DFT-HSE06 predicts that Sr2Bi2NiTe2O12 (R-3, #148) has a calculated bandgap energy of 4.29 eV.
HSE12s predicts that the SmAu2Si2 (100) surface (I4/mmm, #139) (d_slab = 4.3 Å) has a calculated bandgap energy of 0.00 eV.
DFT-PBEsol predicts that Y3Cu3AlIn2 (Amm2) has a calculated bandgap energy of 0.00 eV.
DFT (LDA) predicts that the AgZnVO4 (100) surface (I-4, #82) (d_slab = 12.6 Å) has a calculated bandgap energy of 2.08 eV.
r2SCAN+SOC gives the NbW2Mo (110) surface (F-43m, #216) (d_slab = 6.7 Å) a calculated bandgap energy of 0.00 eV.
DFT-PBEsol gives Nb6Ta3Mo2Ti (Immm, #71) a calculated bandgap energy of 0.00 eV.
DFT-PBEsol predicts that Sr2Pd4InGa (C2/c, #15) has a calculated bandgap energy of 0.00 eV.
DFT-HSE06 gives V6BC3 (C2/m) a calculated bandgap energy of 0.00 eV.
DFT-HSE06 gives the (001) face of CaSe2O5 (calcium pyroselenite) (C2/c, #15) (d_slab = 10.7 Å) a calculated bandgap energy of 4.96 eV.
DFT-HSE06 predicts that the W2Cr (110) surface (I4/mmm, #139) (d_slab = 10.8 Å) has a calculated bandgap energy of 0.00 eV.
DFT-PBEsol predicts that the Rb2NiS2 (100) surface (Immm, #71) (d_slab = 10.3 Å) has a calculated bandgap energy of 0.00 eV.
DFT (LDA) gives Ga3NPSb (P3m1, #156) a calculated bandgap energy of 0.00 eV.
DFT-PBEsol predicts that a slab cut parallel to the (001) plane of Ta3GeSi5 (film thickness ca. 13 Å, {0001} surface in the underlying hexagonal setting, Ga substitution at the outermost Si positions) has a calculated bandgap energy of 0.00 eV.
sX-LDA predicts that the (001) surface of Al2O3 (C2/c) (11.6 Å film) has a calculated bandgap energy of 5.28 eV. In experiments on bulk Al2O3 (α (corundum), R-3c), the band gap is 9.0 eV (approximate value).
DFT-PBEsol gives Cu2ZnSiSSe3 (Cm) a calculated bandgap energy of 0.58 eV.
DFT-r2SCAN gives Sn3PbSSe2Te (I4/mmm, #139) a calculated bandgap energy of 0.00 eV.